First-principles data

1. Ni₂Cr₂Se₅ in P6₃/mmc: r2SCAN+rVV10 magnetic moment per atom 0.00 μB per atom